Simulation summary

Calculations on SiMe3(NHSiMe3) adsorbed on Si0.5Ge0.5(100)-(2×1), with one Cl on each dimer atom (coverage 0.82 per nm², intact) with rev-vdW-DF2//r2SCAN+rVV10 (remark: not checked against measurements; one random arrangement of the alloy) yield an adsorption energy (negative if bound) of -0.46 eV. With optB88-vdW//rev-vdW-DF2, we obtain for MoOCl on Si-precovered (14.8 nm⁻²), Si-terminated Mo3Si(110) (1.35 nm² cell) (remark: the same calculation in rev-vdW-DF2 missed its lab check on clean surfaces; an adsorbed state may be short-lived; the layer has a lower arrangement that the search missed) an adsorption energy (negative if bound) of -5.04 eV and a change in adsorption energy from the clean surface (positive if weaker) of 0.05 eV. With RPBE//rev-vdW-DF2, we obtain for the Al(CH3)3 adsorbate on the CoAl(110) slab with mixed Al–Co termination and a pre-existing adlayer of 3.3 PF3 units per nm² (0.91 nm² cell) (remark: the same calculation in rev-vdW-DF2 missed its lab check on clean surfaces; it may split as it lands) an adsorption energy (negative if bound) of 0.94 eV. Calculations on ZrCp(NMe2)3 adsorbed on GaN(0001), with OH on three in four of the top Ga atoms and H2O on the rest (coverage 0.95 per nm², intact) with r2SCAN+rVV10 (remark: not checked against measurements; the slab has an unscreened polarization field; the surface is metastable, as it has a lower form) yield an adsorption energy (negative if bound) of -0.87 eV. Calculations on Al(N(CH3)2)3 adsorbed on Al/Ni-terminated NiAl(110) precovered with 2.4 Me-amd per nm² (1.64 nm² cell, Me-amd: N,N'-dimethylacetamidinate) with RPBE//rev-vdW-DF2 (remark: the same calculation in rev-vdW-DF2 missed its lab check on clean surfaces) yield an adsorption energy (negative if bound) of 2.55 eV and a change in adsorption energy from the clean surface (positive if weaker) of 3.30 eV. Calculations on CH3CH2I adsorbed on Ru(0001) precovered with 11.8 F per nm² (1.02 nm² cell) with optB88-vdW//rev-vdW-DF2 (remark: the same calculation in rev-vdW-DF2 missed its lab check on clean surfaces) yield an adsorption energy (negative if bound) of -1.45 eV and a change in adsorption energy from the clean surface (positive if weaker) of -0.05 eV. Calculations on Ti(OiPr)4 adsorbed on bare GaAs(110) (coverage 0.55 per nm², intact) with RPBE-D3//r2SCAN+rVV10 (remark: the same calculation in r2SCAN+rVV10 missed its lab check) yield an adsorption energy (negative if bound) of -1.30 eV. With rev-vdW-DF2//r2SCAN+rVV10, we obtain for ZrCl4 adsorbed on fluorinated α-Al2O3(1-102), with 8.2 terminal F and 8.2 bridging F per nm² (coverage 0.82 per nm², intact) (remark: not checked against measurements; partly dissociated, with a bond stretched by over 18%; the surface is metastable, as it has a lower form; a bond of the surface opens) an adsorption energy (negative if bound) of -1.57 eV. With r2SCAN+rVV10, we obtain for SiMe3(NHSiMe3) adsorbed on aminated monoclinic HfO2(001), with 3.8 bridging NH2 and 3.8 bridging OH per nm² (coverage 0.95 per nm², intact) (remark: not checked against measurements; the surface is metastable, as it has a lower form) an adsorption energy (negative if bound) of -0.94 eV. With HSE06-D3//r2SCAN+rVV10, we obtain for WF6 on β-Si3N4(0001) with 6.0 H atoms bonded to surface Si and 6.0 NH groups per nm² (coverage 0.67 per nm², intact) (remark: not checked against measurements; the gap nearly closes, so it's sensitive to the cell and method) an adsorption energy (negative if bound) of -0.39 eV. With rev-vdW-DF2, we obtain for Ni(CH2CHCH2)2 adsorbed on Si-terminated NiSi2(111) precovered with 5.2 I per nm² (1.15 nm² cell) (remark: this method missed its lab check on clean surfaces) an adsorption energy (negative if bound) of -1.80 eV and a change in adsorption energy from the clean surface (positive if weaker) of 1.10 eV. With optB88-vdW//rev-vdW-DF2, we obtain for CH3 adsorbed on Al-terminated RuAl(100) precovered with 1.9 tmm per nm² (1.07 nm² cell, tmm: trimethylenemethane) (remark: the same calculation in rev-vdW-DF2 missed its lab check on clean surfaces) an adsorption energy (negative if bound) of -2.45 eV and a change in adsorption energy from the clean surface (positive if weaker) of -0.07 eV. Calculations on MoBr4 on Si-terminated tetragonal MoSi2(112) with 6.5 CH3 nm⁻² preadsorbed (1.24 nm² cell) with optB88-vdW//rev-vdW-DF2 (remark: the same calculation in rev-vdW-DF2 missed its lab check on clean surfaces; the surface itself rearranges; the layer rearranges into a higher form than its reference, and a lower one may exist; an adsorbed state may be short-lived; the layer has a lower arrangement that the search missed; may include a further rebuilding of the surface) yield an adsorption energy (negative if bound) of -0.35 eV. Calculations on chd adsorbed on Rh(111) precovered with 1.9 acac per nm² (1.57 nm² cell, acac: acetylacetonate, chd: 1,3-cyclohexadiene) with RPBE//rev-vdW-DF2 (remark: the same calculation in rev-vdW-DF2 missed its lab check on clean surfaces) yield an adsorption energy (negative if bound) of -0.03 eV. Calculations on RuCl2(CO)3 adsorbed on CsCl-type RuSi(110), Ru/Si termination, Si precoverage 14.4 nm⁻² (0.97 nm² cell) with rev-vdW-DF2 (remark: this method missed its lab check on clean surfaces; the surface itself rearranges) yield an adsorption energy (negative if bound) of -2.27 eV and a change in adsorption energy from the clean surface (positive if weaker) of 0.88 eV. Calculations on PH3 adsorbed on Ge(111), with one Cl on each top Ge atom (coverage 0.80 per nm², intact) with rev-vdW-DF2//r2SCAN+rVV10 (remark: not checked against measurements) yield an adsorption energy (negative if bound) of -0.14 eV. With rev-vdW-DF2//r2SCAN+rVV10, we obtain for SiH2(NHtBu)2 adsorbed on bare β-Ga2O3(010) (coverage 0.49 per nm², intact) (remark: not checked against measurements; the surface is metastable, as it has a lower form; at best metastable, as a reacted form is lower in r2SCAN+rVV10; a bond of the surface opens) an adsorption energy (negative if bound) of -3.12 eV. Calculations on Hf(NMe2)4 adsorbed on bare tetragonal SrTiO3(001), SrO-ended (coverage 0.83 per nm², intact) with RPBE-D3//r2SCAN+rVV10 (remark: not checked against measurements; the real surface's reconstruction is left out) yield an adsorption energy (negative if bound) of -2.73 eV. With rev-vdW-DF2, we obtain for cyclo[CH2CHCHCH2CHCHCHCH] on the Al/Cu-terminated θ-CuAl2(101) surface (remark: this method missed its lab check; the surface itself rearranges) an adsorption energy (negative if bound) of -1.12 eV and a formation energy (against CH4(g) and H2(g)) of 8.33 eV. With RPBE//rev-vdW-DF2, we obtain for HI on Al/Ir-terminated IrAl(110) with 4.9 preadsorbed I atoms/nm² (1.02 nm² cell) (remark: the same calculation in rev-vdW-DF2 missed its lab check on clean surfaces) an adsorption energy (negative if bound) of 0.23 eV and a change in adsorption energy from the clean surface (positive if weaker) of 0.33 eV. Calculations on AlI3 adsorbed on Al-terminated γ-TiAl(110) precovered with 6.6 I per nm² (1.37 nm² cell) with optB88-vdW//rev-vdW-DF2 (remark: the same calculation in rev-vdW-DF2 missed its lab check on clean surfaces; the surface itself rearranges; the layer rearranges into a higher form than its reference, and a lower one may exist; an adsorbed state may be short-lived; may include a further rebuilding of the surface) yield an adsorption energy (negative if bound) of 1.14 eV. With r2SCAN+rVV10//rev-vdW-DF2, we obtain for Si2H6 on nickel-terminated δ-Ni2Si(100) (axes b < a < c) with a pre-existing CH2CHCH2 coverage of 2.9 per nm² (1.05 nm² cell) (remark: the same calculation in rev-vdW-DF2 missed its lab check on clean surfaces; the layer rearranges into a higher form than its reference, and a lower one may exist; it may split as it lands) an adsorption energy (negative if bound) of -2.24 eV and a change in adsorption energy from the clean surface (positive if weaker) of 1.21 eV. Calculations on RhCl(CO)2 on the Si-terminated RhSi(011) surface (MnP type, axes b < a < c) with a precoverage of 12.6 Si per nm² (1.58 nm² cell) with optB88-vdW//rev-vdW-DF2 (remark: the same calculation in rev-vdW-DF2 missed its lab check on clean surfaces; the surface itself rearranges; an adsorbed state may be short-lived; it may split as it lands; the search may have missed a lower arrangement of the layer) yield an adsorption energy (negative if bound) of -3.05 eV and a change in adsorption energy from the clean surface (positive if weaker) of 0.40 eV. With rev-vdW-DF2//r2SCAN+rVV10, we obtain for NO adsorbed on bare bixbyite-structured In2O3(111) (coverage 0.56 per nm², intact) (remark: not checked against measurements; a self-trapped state could be lower; the gap nearly closes, so it's sensitive to the cell and method) an adsorption energy (negative if bound) of -1.05 eV. Calculations on H2 adsorbed on Ir(111) precovered with 2.5 Me-amd per nm² (1.61 nm² cell, Me-amd: N,N'-dimethylacetamidinate) with RPBE//rev-vdW-DF2 (remark: the same calculation in rev-vdW-DF2 missed its lab check on clean surfaces) yield an adsorption energy (negative if bound) of 0.05 eV. Calculations on SiH3F adsorbed on Ni/Si-terminated NiSi(010) (axes b < a < c) with r2SCAN+rVV10//rev-vdW-DF2 (remark: the same calculation in rev-vdW-DF2 missed its lab check) yield an adsorption energy (negative if bound) of -1.11 eV and a formation energy (against HF(g), SiH4(g) and H2(g)) of -2.26 eV. Calculations on SiH2I2 adsorbed on Si-terminated IrSi(011) (axes b < a < c) with 19.1 Ir per nm² adsorbed beforehand (1.57 nm² cell) with RPBE//rev-vdW-DF2 (remark: the same calculation in rev-vdW-DF2 missed its lab check on clean surfaces; it may split as it lands) yield an adsorption energy (negative if bound) of -0.45 eV. With optB88-vdW//rev-vdW-DF2, we obtain for SiH3CH3 on Si-terminated tetragonal WSi2(112) with 4.0 N(CH3)2 nm⁻² preadsorbed (1.24 nm² cell) (remark: the same calculation in rev-vdW-DF2 missed its lab check on clean surfaces) an adsorption energy (negative if bound) of -0.40 eV and a change in adsorption energy from the clean surface (positive if weaker) of -0.02 eV. With ωB97M-V//r2SCAN+rVV10, we obtain for PH3 adsorbed on bare 4H-SiC(11-20) (coverage 0.93 per nm², intact) (remark: the same calculation in r2SCAN+rVV10 missed its lab check; at best metastable, as a reacted form is lower in r2SCAN+rVV10) an adsorption energy (negative if bound) of -1.35 eV. With r2SCAN+rVV10//rev-vdW-DF2, we obtain for atomic I adsorbed on Si-terminated PtSi(011) (axes b < a < c) precovered with 3.8 CH3 per nm² (1.58 nm² cell) (remark: the same calculation in rev-vdW-DF2 missed its lab check on clean surfaces) an adsorption energy (negative if bound) of -2.98 eV and a change in adsorption energy from the clean surface (positive if weaker) of -0.10 eV. With HSE06-D3//r2SCAN+rVV10, we obtain for MoO2Cl2 adsorbed on bare GaSb(110) (coverage 0.63 per nm², intact) (remark: the same calculation in r2SCAN+rVV10 missed its lab check) an adsorption energy (negative if bound) of -1.58 eV. Calculations on Al(dmap)Cl2 adsorbed on Al-terminated Ni2Al3(10-11) (dmap: 1-dimethylamino-2-propoxide) with RPBE//rev-vdW-DF2 (remark: the same calculation in rev-vdW-DF2 missed its lab check) yield an adsorption energy (negative if bound) of -0.72 eV and a formation energy (against Al(s), CH4(g), H2O(g), NH3(g), HCl(g) and H2(g)) of 1.38 eV.